Relaxed structures from a DFT study of atomic O adsorbed on Ru(10-15) precovered with 8.9 O per nm²

They can include metastable forms and reference structures, such as a clean host or a free molecule. Learned potentials proposed many of the starting structures, and made any amorphous part.

A slab (O15Ru100), relaxed in rev-vdW-DF2 with the first 50 atoms held:
115
Lattice="14.2115 0 0 -6.4626 11.9131 0 0 0 22.5" pbc="T T F"
Ru 7.378 0.919 6
Ru 6.086 3.301 6
Ru 4.793 5.684 6
Ru 3.501 8.067 6
Ru 2.208 10.449 6
Ru 0.273 0.148 6.134
Ru -1.02 2.53 6.134
Ru -2.312 4.913 6.134
Ru -3.605 7.296 6.134
Ru -4.897 9.678 6.134
Ru 4.793 1.058 6.804
Ru 3.501 3.441 6.804
Ru 2.208 5.824 6.804
Ru 0.916 8.206 6.804
Ru -0.377 10.589 6.804
Ru 11.899 0.287 6.937
Ru 10.607 2.67 6.937
Ru 9.314 5.053 6.937
Ru 8.022 7.435 6.937
Ru 6.729 9.818 6.937
Ru 2.208 1.198 7.607
Ru 0.916 3.581 7.607
Ru -0.377 5.963 7.607
Ru -1.669 8.346 7.607
Ru -2.962 10.729 7.607
Ru 9.314 0.427 7.741
Ru 8.022 2.81 7.741
Ru 6.729 5.192 7.741
Ru 5.437 7.575 7.741
Ru 4.144 9.957 7.741
Ru -0.377 1.338 8.411
Ru -1.669 3.72 8.411
Ru -2.962 6.103 8.411
Ru -4.254 8.485 8.411
Ru -5.547 10.868 8.411
Ru 6.729 0.567 8.544
Ru 5.437 2.949 8.544
Ru 4.144 5.332 8.544
Ru 2.852 7.714 8.544
Ru 1.559 10.097 8.544
Ru 11.25 1.477 9.214
Ru 9.957 3.86 9.214
Ru 8.665 6.242 9.214
Ru 7.372 8.625 9.214
Ru 6.08 11.008 9.214
Ru 4.144 0.706 9.348
Ru 2.852 3.089 9.348
Ru 1.559 5.471 9.348
Ru 0.267 7.854 9.348
Ru -1.026 10.237 9.348
Ru 8.663 1.618 9.983
Ru 7.387 3.989 10.006
Ru 6.089 6.389 10.022
Ru 4.805 8.767 10.034
Ru 3.509 11.156 10.023
Ru 1.538 0.834 10.096
Ru 0.237 3.227 10.124
Ru -1.006 5.604 10.139
Ru -2.32 8.013 10.134
Ru -3.611 10.363 10.131
Ru 6.078 1.757 10.814
Ru 4.732 4.117 10.819
Ru 3.503 6.51 10.797
Ru 2.2 8.9 10.8
Ru 0.894 11.291 10.793
Ru 11.896 3.403 10.915
Ru 9.295 8.123 10.915
Ru 7.987 10.477 10.926
Ru 13.147 0.995 10.952
Ru 10.571 5.732 10.953
Ru 2.22 4.288 11.65
Ru 0.88 6.66 11.611
Ru -0.46 9.008 11.633
Ru -1.713 11.396 11.623
Ru 10.64 1.109 11.735
Ru 3.512 1.904 11.67
Ru 9.287 3.519 11.741
Ru 8.02 5.841 11.715
Ru 6.754 8.246 11.812
Ru 5.388 10.669 11.804
Ru -1.696 6.77 12.311
Ru -4.314 11.585 12.308
Ru 0.883 1.944 12.414
Ru 6.652 3.738 12.444
Ru -0.401 4.453 12.412
Ru -2.996 9.2 12.364
Ru 5.493 6.051 12.507
Ru 2.913 10.751 12.477
Ru 7.959 1.211 12.569
Ru 4.18 8.476 12.791
O 9.631 2.118 13.15
Ru 12.605 2.048 13.237
Ru 11.148 4.651 13.236
Ru 9.949 6.916 13.216
Ru 8.658 9.464 13.217
Ru 5.587 1.378 13.307
O 1.212 3.721 13.3
Ru 2.877 6.317 13.31
Ru 1.622 8.476 13.34
Ru 0.241 11.043 13.31
Ru 7.351 11.669 13.293
O 2.545 1.292 13.363
Ru 4.247 3.895 13.382
O 9.277 5.133 13.604
O 5.916 7.679 13.568
O 4.52 10.317 13.594
O -0.15 9.144 13.723
O -1.494 3.919 14.03
O -3.881 8.606 14.044
O 7.185 0.673 14.401
O 3.108 7.982 14.475
O 12.774 0.84 14.604
O 4.887 2.574 14.6
O 3.39 5.053 14.617
O 7.879 10.364 14.641
